Simulation summary

Compound & Space group & Case & Functional & Result & measured \\
\hline
CuGaSe2 & I-42d & on the lattice of CuInSe2 & PBEsol & mean nearest-neighbor separation 2.493 angstrom; mean Ga-site bond distance (CN = 4) 2.523 angstrom & - \\
zinc-blende aluminum antimonide & - & - & PET-OMAD-S (machine-learned potential) & shear modulus (VRH average) 29.35 GPa; VRH-averaged elastic modulus E 73.01 GPa; single-crystal elastic constant C11 74.40 GPa; single-crystal elastic constant C12 34.00 GPa; single-crystal elastic constant C44 37.71 GPa; Poisson's ratio from the Hill-averaged bulk and shear moduli 0.244 & shear modulus 31.1 GPa (zincblende, isotropic polycrystal average), Young's modulus 83 GPa (polycrystal, 298 K), C11 87.69 GPa (zinc blende, 300 K), C12 44.27 GPa (single crystal, 300 K), C44 41.55 GPa (sphalerite, 300 K, ultrasonic wave propagation), Poisson's ratio 0.33 (zincblende) \\
Na3As-type lithium phosphide & - & - & GW (G0W0@PBEsol) & calculated energy band gap 1.5 eV & - \\
B2 ruthenium monosilicide & - & - & PW91 & ħω_p (directional average) 5.753 eV; (ρλ)_avg over directions 16.37 10⁻¹⁶ Ω m² & - \\